O atom occupying an interstitial site at the asymmetric Σ23 (5 -14 3)/(-5 -13 6) interface between bcc Mo grains misoriented by 40.5°, site ranked 17 of 86 by stability with a machine-learned interatomic potential (1 = most stable), 0.66 solute atoms/nm² / r²SCAN (remark: not checked against measurements) / segregation energy relative to the most stable bulk Mo site (negative = bound) -2.12 eV